| formula | symmetry | case | method | remark | average DOS within approximately ±0.4 eV of the Fermi level [states/eV per atom] |
|---|---|---|---|---|---|
| GaZnPtBa | #160 | neutral Ga on the Pt site, 32 atoms/cell | DFT (PBEsol) | doubtful | 0.545 |